Computed values

HSE06//r2SCAN+rVV10 predicts that the reaction 1/2 O2(g) → O(surface) on Ge(110):H (1 ML H on the top Ge atoms) after adsorption of 17.7 O per nm² (1.36 nm² surface cell) (remark: r2SCAN+rVV10 missed its lab check on metals; a rebuilt layer, which a real surface needn't reach) has a mean differential reaction energy over the range from zero to this coverage of -2.56 eV and a ΔE_r averaged over the coverage interval starting at 8.8 nm⁻² and ending at this coverage of -2.49 eV.